gas-phase reaction AlH2(CH3CH(CH3)O) → AlH2(CH3CHO) + CH3
functional: a collision-limit estimate on PBE0-D3(BJ) with Lindemann falloff
remark: not checked against measurements
log k upper limit (base 10, k in s⁻¹) at 300 °C and 100 Pa N2: -11.4

decomposition of C2H5* to CH3* + CH2* on the Si-terminated (10-11) facet of hexagonal-phase MoSi2
functional: optB88-vdW//rev-vdW-DF2
remark: not checked against measurements
reaction energy with each species adsorbed separately: -0.21 eV

amorphous Si28B6P4O75 (BPSG, 3 B : 2 P : 14 Si), reaction Si-O + HF → Si-F + H-O of one molecule with one Si-O bond, site selected as typical, Si–O distance 1.61 Å, first shell of 4 O for the attacked Si and 2 Si for the leaving O, Si–O–Si = 150°
functional: r²SCAN on r²SCAN+rVV10 geometries
remark: not checked against measurements; the glass is a bond-switching model
energy of the pre-reaction complex relative to the gas-phase molecule and the bare glass: -0.31 eV

wurtzite AlN(0001) sandwiched between short-circuited Zr-terminated ZrB2(0001) electrodes, monodomain ferroelectric 8 cation layers thick, AlB2-type ZrB2 constrained to its in-plane lattice, abrupt interfaces
functional: PBEsol on r²SCAN+rVV10 geometries
remark: the same calculation in r2SCAN+rVV10 missed its lab check; includes any change in the interface's bonding
electron barrier change ΔΦ_n upon polarization switching (away from the electrode minus toward it): -2.05 eV

B-Nb2O5 (space group C2/c), H_O center, site 8f (2 × Nb, mean bond length 1.94 Å)
functional: DD-RSH-CAM
remark: a further charge may be stable; this method missed its lab check
maximum stable charge state, q_max: 1 e
lowest charge state that is stable: 0.00 e

gas-phase reaction RhCp(vtms)(CO) → RhCp(CO) + SiMe3(vinyl), vtms: vinyltrimethylsilane
functional: a collision-limit estimate on CCSD(T)//PBE0-D3(BJ)
remark: not checked against measurements; a ground state's spin is unsure
log10(k∞,max/s⁻¹) at 200 °C: -3.3
log10(k∞,max/s⁻¹) at 300 °C: 0.9
log10(k∞,max/s⁻¹) at 400 °C: 3.8

bare NiAl(110), surface Ni atom (bonded to 6 Al and 4 Ni, and to Ga of the adsorbate; 0.2 Å below the adsorbate-free surface's top heavy atom; one of 2 alike) beside reacted GaEt3 (split into C4H10Ga (on Al and Ni) and C2H5 (on Al and Ni)), coverage 1.08 per nm²
functional: r²SCAN on r²SCAN+rVV10 geometries
remark: other products may be lower
initial-state Bader charge of Ni (no core hole): -1.74 e
Bader atomic charge q(Ni) in the core-hole final state, hole charge counted: -0.93 e

Al vacancy on Au-terminated fluorite AuAl2(100), without reconstruction, thermodynamically most stable termination
functional: RPBE + transition-state theory with r²SCAN vibrations
remark: the same calculation in r2SCAN missed its lab check on pure metals' adatoms; its lowest form is 2 × Al vacancy plus Al adatom; a lower form of the defect may exist; this ideal face wouldn't be stable in equilibrium
log₁₀(D_d / cm² s⁻¹) at 300 °C: -8.0
log10 [δ_sD_s (cm³/s)], 100 °C, stoichiometric compound: -21.0
log10 [δ_sD_s (cm³/s)], 300 °C, stoichiometric compound: -16.9
log10 [δ_sD_s (cm³/s)], 400 °C, stoichiometric compound: -15.8